{"formula": "VSi₄", "sg": "Im-3m, #229", "xc": "mBEEF", "E_f [eV per atom]": 0.2}
{"formula": "zincblende Sn₀.₅Ge₀.₅", "xc": "DFT-r2SCAN", "E_f [eV per atom]": 0.0}
{"formula": "ordered Mg₀.₂₅Zn₀.₇₅Se₀.₂₅S₀.₂₅Te₀.₅", "sg": "Cm, #8", "xc": "BLYP", "remark": "doubtful: it includes the strain energy of another functional's geometry", "E_f [eV per atom]": -0.8}
{"formula": "C₄H₁₀N₄S₂", "sg": "P2₁/c, #14", "xc": "r²SCAN+D3(BJ)-ATM", "E_f [eV per atom]": -0.1}
{"formula": "CuAgP₂N₄", "sg": "I-4, #82", "xc": "RPA@r²SCAN", "E_f [eV per atom]": -0.1}
{"formula": "HfV₃C₃Si", "sg": "R3m, #160", "xc": "mBEEF", "remark": "doubtful: it includes the strain energy of another functional's geometry", "E_f [eV per atom]": -0.5}
{"formula": "ZnSn₂O₃", "sg": "P4mm, #99", "xc": "r²SCAN+D3(BJ)", "E_f [eV per atom]": -1.3}
{"formula": "Si₃N", "sg": "Cmmm, #65", "xc": "r²SCAN+rVV10", "E_f [eV per atom]": 0.6}
{"formula": "Fe₃Mn", "sg": "P2/m, #10", "xc": "PET-OMat-S (machine-learned potential)", "E_f [eV per atom]": 0.1}
{"formula": "Sr₂Y₂O₅", "sg": "P4/mmm, #123", "xc": "DFT-PBEsol", "E_f [eV per atom]": -3.1}
{"formula": "Au5NiSb", "sg": "P4/mmm", "xc": "DFT-PBEsol", "E_f [eV per atom]": 0.1}
{"formula": "HfZrB", "sg": "P21/m", "case": "P21/m order with 64% unlike pairs", "xc": "DFT-PBEsol", "E_f [eV per atom]": -0.5}
{"formula": "NbFeIr₂", "sg": "P4/mmm, #123", "xc": "MACE-MPA-0 (machine-learned potential)", "E_f [eV per atom]": -0.4}
{"formula": "NaTaO₂", "sg": "P6₃/mmc, #194", "xc": "DFT (LDA)", "E_f [eV per atom]": -2.6}
{"formula": "C2HgN2Se2", "sg": "C2/m", "xc": "rev-vdW-DF2", "E_f [eV per atom]": 0.4}
{"formula": "YV₂O₆", "sg": "P-31m, #162", "xc": "DFT (LDA)", "remark": "doubtful: it includes the strain energy of another functional's geometry", "E_f [eV per atom]": -3.1}
{"formula": "ordered Rb₀.₅Na₀.₅PbBi", "sg": "P3m1, #156", "xc": "DFT-r2SCAN", "E_f [eV per atom]": -0.3}
{"formula": "W₂Sn₃S₃Se₇", "sg": "P3m1, #156", "xc": "rev-vdW-DF2", "E_f [eV per atom]": -0.3}
{"formula": "CuAl2SbSe2", "sg": "I-4m2", "xc": "DFT-r2SCAN", "E_f [eV per atom]": -0.5}
{"formula": "K2SrBe2F8", "sg": "R-3m", "xc": "DFT-r2SCAN", "E_f [eV per atom]": -3.6}
{"formula": "W₄VB₆", "sg": "Cmmm, #65", "xc": "SOGGA11", "E_f [eV per atom]": -0.4}
{"formula": "ordered HgTe₀.₅S₀.₂₅Se₀.₂₅", "sg": "Cm, #8", "xc": "DFT-PBEsol", "E_f [eV per atom]": -0.1}
{"formula": "LaFeGa₅", "sg": "P4/mmm, #123", "xc": "DFT-r2SCAN", "remark": "not the ground state; doubtful: it includes the strain energy of another functional's geometry", "E_f [eV per atom]": -0.3}
{"formula": "ZrTiVN₃", "sg": "P3m1, #156", "xc": "SCAN+rVV10", "remark": "doubtful: it includes the strain energy of another functional's geometry", "E_f [eV per atom]": -1.7}
{"formula": "ordered Rb₀.₇₅K₀.₂₅InSbH", "sg": "R3m, #160", "xc": "DFT-HSE06", "E_f [eV per atom]": -0.3}
{"formula": "ordered Pb₂SnSe₀.₅Te₂.₅", "sg": "P3m1, #156", "xc": "DFT (LDA)", "E_f [eV per atom]": -0.3}
{"formula": "Ni3Li", "sg": "Pmm2", "xc": "PET-OMat-S (machine-learned potential)", "E_f [eV per atom]": 0.0}
{"formula": "U3O8", "sg": "Cmmm", "case": "started as Cmmm", "xc": "DFT-r2SCAN", "E_f [eV per atom]": -3.4, "experiment": "U3O8 (alpha): formation enthalpy -3574.8 kJ/mol, or -3.3682 eV/atom (298 K)"}
{"formula": "BaSrGeS4", "sg": "P21/m", "xc": "MACE-MPA-0 (machine-learned potential)", "E_f [eV per atom]": -1.4}
{"formula": "BaIrGeO₆", "sg": "P312, #149", "xc": "rSCAN", "remark": "doubtful: it includes the strain energy of another functional's geometry", "E_f [eV per atom]": -1.7}
{"formula": "GaB3NPAs2", "sg": "Cm", "xc": "DFT-PBEsol", "E_f [eV per atom]": -0.1}
{"formula": "PdS₂I₆", "sg": "P-1, #2", "xc": "N12", "remark": "doubtful: it includes the strain energy of another functional's geometry", "E_f [eV per atom]": 0.0}